Simulation summary

Formula  Theory  CBM of the top layer relative to the bottom layer [eV]
Bi2Se3/In2Se3-oct bilayer  r²SCAN+rVV10 with HSE06 band edges  -0.181